Simulation summary

CHCHCH adsorbed on the Mo(110) surface
functional: rev-vdW-DF2
minimum adsorbate–surface C–Mo distance: 2.18 Å
d(C–H) in the adsorbate: 1.10 Å
length of the longest C-C bond within the adsorbed species: 1.52 Å

adsorbed C2H5 on β-phase Mo2N(001) with a mixed Mo–N termination
functional: rev-vdW-DF2
minimum adsorbate–surface C–Mo distance: 2.22 Å
minimum adsorbate–surface H–Mo distance: 2.17 Å
d_max(C-H) within the adsorbate: 1.14 Å
intramolecular C–C bond length of the adsorbed species: 1.52 Å